DFT-PBEsol predicts that ordered Mg0.6Zn0.3Hg0.1S0.2Te0.8 (space group Cm) (biaxially strained by +1% in the (100) plane) has a strain-induced change in total energy of 1.320 meV atom⁻¹ and a ⟨σ_∥⟩ (tension positive) of 0.705 GPa.
PET-MAD-S 1.6 (machine-learned potential) predicts that kyanite (Al2SiO5) (biaxially strained by +2% in the (001) plane) (remark: doubtful: a label or description may not fit the structure that was computed) has a strain-induced change in total energy of 8.204 meV atom⁻¹ and a ⟨σ_∥⟩ (tension positive) of 6.873 GPa.
AM05 predicts that ordered Ba0.5Sr0.5O (space group P-6m2) (-1% strain applied along the [11-20] axis) has a strain-induced change in total energy of 0.578 meV atom⁻¹ and a uniaxial stress (tension positive) of -1.014 GPa.
GAM predicts that Cu2Ni5Ti (space group I4/mmm) (+1.6% biaxial strain in (001), no Poisson relaxation) has a strain-induced change in total energy of 4.718 meV atom⁻¹ and a ⟨σ_∥⟩ (tension positive) of 4.444 GPa.
DFT-PBEsol predicts that Co13Rh3 (space group Cmm2) (+2% biaxial strain in (010), no Poisson relaxation) (remark: doubtful) has a strain-induced change in total energy of 14.61 meV atom⁻¹.
PET-OMat-S+D3(BJ) (machine-learned potential) predicts that 1T-PtS2 (biaxially strained by +3% in the (10-10) plane) has a strain-induced change in total energy of 11.97 meV atom⁻¹ and a ⟨σ_∥⟩ (tension positive) of 3.550 GPa.
PET-MAD-S 1.6 (machine-learned potential) predicts that Bi2Ir2O7 (space group Fd-3m) (-0.8% uniaxial strain along [111]) has a strain-induced change in total energy of 0.559 meV atom⁻¹ and a uniaxial stress (tension positive) of -1.851 GPa.
GFN1-xTB (tight binding) predicts that ordered In0.25Ga0.75N (space group R3m) (+3% shear, axes [0001] and [1-100]) has a strain-induced change in total energy of 1.604 meV atom⁻¹ and a shear stress τ of 1.240 GPa.
DFT-PBEsol predicts that ordered Sr3Si0.75Ge0.25O (space group Pm) (-3% strain applied along the [001] axis) has a strain-induced change in total energy of 5.937 meV atom⁻¹ and a uniaxial stress (tension positive) of -2.583 GPa.
GFN1-xTB (tight binding) predicts that In5AlP5Sb (space group Pmm2) (-1% uniaxial strain along [100]) has a strain-induced change in total energy of 0.577 meV atom⁻¹ and a uniaxial stress (tension positive) of -0.634 GPa.
PET-OMat-S (machine-learned potential) gives Co3Ag3Mo2 (space group Amm2) (-3% strain applied along the [010] axis) a strain-induced change in total energy of 6.016 meV atom⁻¹ and a uniaxial stress (tension positive) of -4.680 GPa.
PET-OMat-S (machine-learned potential) gives MgZn5Se2Te4 (space group P3m1) (+0.75% uniaxial strain along [1-100]) a strain-induced change in total energy of 0.286 meV atom⁻¹ and a uniaxial stress (tension positive) of 0.421 GPa.